According to hybrid DFT (HSE06), tetragonal CdSiN2 (I-42d, #122) has a calculated E_g^dir of 3.60 eV and a calculated band gap including spin-orbit coupling of 3.01 eV.